compound  functional  remark  migration barrier of the Si_Rh–V_Rh complex in the [1-10] direction [eV]  migration barrier of the Si_Rh–V_Rh complex in the [11-2] direction [eV]
diffusion of silicon along the Σ3 (111)[1-10] symmetrical tilt grain boundary in face-centered cubic rhodium  RPBE  the same calculation in r2SCAN missed its lab check  0.97  0.97